Computed values

Task: estimate the HSE06 on r2SCAN geometries result for an O atom (bonded to 2 In and 1 Zn; 3.93 Å from the defect) at interstitial H (charge -1; as H on metal; nearest metals Ga at 1.6 Å, Zn at 2.4 Å, Zn at 2.4 Å, Zn at 2.8 Å and In at 3.0 Å) in amorphous InGaZnO4 of low density (5.24 g/cm³) (remark: such values missed their lab check; a learned potential made the glass; usually not the lowest form at this charge).
Answer: electric quadrupole coupling constant C_Q of the O-17 nucleus 5.84 MHz